1. α-As2Te3 (C2/m), interstitial Ar: DD-RSH-CAM (remark: this charge state isn't settled) minimum Ar–Te interatomic distance in charge state +2 3.13 Å, minimum Ar–Te interatomic distance in charge state 0 3.09 Å
2. trigonal tellurium, interstitial argon atom: DD-RSH-CAM minimum Ar–Te interatomic distance in charge state 0 3.11 Å